First-principles data

AM05 run on YGa2AlAs4 (Pm) (remark: doubtful: it includes the strain energy of another functional's geometry) finished: formation energy = -0.4 eV per atom
SevenNet-l3i5 (machine-learned potential) run on LaTiAsO6 (P312) finished: formation energy = -2.5 eV per atom
MACE-MPA-0 (machine-learned potential) run on HgZnTe2 (P2) finished: formation energy = -0.2 eV per atom
PET-OMAD-S (machine-learned potential) run on scandium cadmium indium carbide ScCdInC₂ (P4̄m2) finished: formation energy = 0.8 eV per atom